Calculated properties

When a manganese-on-silicon substitution (Mn_Si) in 4H-silicon carbide (4H polytype, charge -1, spin 2, on the quasi-cubic site of Si, about Cs symmetry, nucleus: Si with 4 C at 1.83 to 1.90 Å, 3.09 Å from the atom with the most spin, mean of 2 alike, the lower in isotropic coupling's size of 2 such) is calculated with DD-PBE0 on HSE06 geometries (remark: the isotropic part lacks core polarization), the isotropic hyperfine constant a(²⁹Si) is -6.18 MHz and the anisotropic part b of the silicon-29 hyperfine interaction (where A∥ = a + 2b) is -0.56 MHz.
When osmium at an interstitial site (Os_i) in diamond cubic silicon (charge -1, spin 1/2, about D2d symmetry, nucleus: Si with 4 Si at 2.30 to 2.39 Å and 1 Os at 2.46 Å, 2.46 Å from the atom with the most spin, mean of 4 alike) is calculated with DD-PBE0 on HSE06 geometries (remark: the isotropic part lacks core polarization), the isotropic hyperfine constant a(²⁹Si) is -8.87 MHz and the anisotropic part b of the silicon-29 hyperfine interaction (where A∥ = a + 2b) is -9.48 MHz.
When interstitial O next to interstitial O in β-Si3N4 (space group P63/m) (charge -1, spin 1/2, about C1 symmetry, nucleus: Si with 1 O at 1.59 Å and 3 N at 1.69 to 1.71 Å, 1.71 Å from the atom with the most spin) is calculated with r2SCAN on HSE06 geometries (remark: the isotropic part lacks core polarization), the isotropic hyperfine constant a(²⁹Si) is 22.2 MHz and the anisotropic part b of the silicon-29 hyperfine interaction (where A∥ = a + 2b) is -1.75 MHz.